tetragonal In2ZrSc (P4/mmm) / r2SCAN meta-GGA / number of electrons in occupied 3d states per Sc atom 1.9 / band center ε_3d − EF of occupied Sc states -1.39 eV / number of electrons in occupied 4d states per Zr atom 3.1 / band center ε_4d − EF of occupied Zr states -1.56 eV / number of electrons in occupied 5s states per In atom 1.1 / band center ε_5s − EF of occupied In states -6.03 eV